First-principles data

Calculations on monoclinic Sn5Te6 (space group C2/m) (temperature: 300) with DFT-r2SCAN (remark: without scattering by electrons; metallic, and in good metals electrons carry most of the heat; the lattice part leaves out scattering by electrons, so may be too high) yield a lattice thermal conductivity in its best direction at 300 K by the Boltzmann equation in r2SCAN of 1.43 W/(m K), a mean lattice thermal conductivity with one isotope of each element at 300 K by the Boltzmann equation in r2SCAN of 1.13 W/(m K), a lattice thermal conductivity along a at 300 K by the Boltzmann equation in r2SCAN of 1.20 W/(m K), a lattice thermal conductivity along b at 300 K by the Boltzmann equation in r2SCAN of 1.02 W/(m K) and a lattice thermal conductivity along c at 300 K by the Boltzmann equation in r2SCAN of 1.31 W/(m K). With DFT-r2SCAN, we obtain for Ca3CdO4 (space group Imm2) a lattice thermal conductivity in its best direction at 300 K by the Boltzmann equation in r2SCAN of 18.53 W/(m K). Calculations on monoclinic In2Cu2SiS6 (space group Cc) with DFT-r2SCAN yield a lattice thermal conductivity in its best direction at 300 K by the Boltzmann equation in r2SCAN of 1.25 W/(m K). With DFT-r2SCAN, we obtain for monoclinic Ta3AgO8 (space group P21/c) a lattice thermal conductivity in its best direction at 300 K by the Boltzmann equation in r2SCAN of 3.35 W/(m K).